r²SCAN run on rhenium [P6_3/mmc], vacancy-assisted Ca migration, replacing rhenium, with a rhenium-site vacancy as its partner (remark: this method missed its lab check on differences between solutes; may not be converged with the cell's size) finished: activation energy of diffusion with equilibrium vacancies = 4.00 eV, activation energy for diffusion with a frozen-in vacancy concentration = 0.75 eV
r²SCAN run on molybdenum phosphide [P-6m2], vacancy-assisted Zn migration, at a Mo lattice site with a paired Mo vacancy, rich limits bounded by the pure elements or by spontaneously forming vacancies, no competing compounds included (remark: this method missed its lab check; a structure wasn't relaxed in its final electronic state; a saddle isn't fully relaxed; diffusion in real samples may be far faster) finished: activation energy of diffusion with equilibrium vacancies, Mo-rich = 5.89 eV, activation energy of diffusion with equilibrium vacancies, P-rich = 4.47 eV
optB86b-vdW on r2SCAN geometries run on aluminum [Fm-3m], vacancy-assisted Fe migration, replacing aluminum, with an aluminum-site vacancy as its partner (remark: the same calculation in r2SCAN missed its lab check on differences between solutes) finished: activation energy of diffusion with equilibrium vacancies = 1.79 eV, activation energy for diffusion with a frozen-in vacancy concentration = 1.27 eV
optB86b-vdW on r2SCAN geometries run on ZrB2 [P6/mmm], Si migration by the vacancy mechanism, on Zr's site, paired with a vacancy of Zr, rich limits set by the pure elements or spontaneous vacancies, ignoring other compounds (remark: the same calculation in r2SCAN missed its lab check; may not be converged with the cell's size; diffusion in real samples may be far faster) finished: activation energy of diffusion with equilibrium vacancies, Zr-rich = 8.82 eV, activation energy of diffusion with equilibrium vacancies, B-rich = 5.66 eV
RPBE on r2SCAN geometries run on ruthenium [P6_3/mmc], vacancy-assisted Ca migration, replacing ruthenium, with a ruthenium-site vacancy as its partner (remark: the same calculation in r2SCAN missed its lab check on differences between solutes) finished: activation energy of diffusion with equilibrium vacancies = 3.94 eV, activation energy for diffusion with a frozen-in vacancy concentration = 1.29 eV
RPBE on r2SCAN geometries run on TiB2 [P6/mmm], Ga migration by the vacancy mechanism, on Ti's site, paired with a vacancy of Ti, rich limits set by the pure elements or spontaneous vacancies, ignoring other compounds (remark: the same calculation in r2SCAN missed its lab check; may not be converged with the cell's size; an upper bound; diffusion in real samples may be far faster) finished: activation energy of diffusion with equilibrium vacancies, Ti-rich = 9.67 eV, activation energy of diffusion with equilibrium vacancies, B-rich = 6.56 eV
optB86b-vdW on r2SCAN geometries run on Ru2Al3 [I4/mmm], vacancy-assisted Mn migration, at a Ru lattice site with a paired Ru vacancy, rich limits bounded by the pure elements or by spontaneously forming vacancies, no competing compounds included (remark: the same calculation in r2SCAN missed its lab check; an upper bound; diffusion in real samples may be far faster) finished: activation energy of diffusion with equilibrium vacancies, Ru-rich = 5.44 eV, activation energy of diffusion with equilibrium vacancies, Al-rich = 3.77 eV
r²SCAN run on nickel monoaluminide [Pm-3m], vacancy-assisted Re migration, at an Al lattice site with a paired Al vacancy, rich limits bounded by the pure elements or by spontaneously forming vacancies, no competing compounds included (remark: this method missed its lab check; an upper bound; diffusion in real samples may be far faster) finished: activation energy of diffusion with equilibrium vacancies, Ni-rich = 2.93 eV, activation energy of diffusion with equilibrium vacancies, Al-rich = 3.98 eV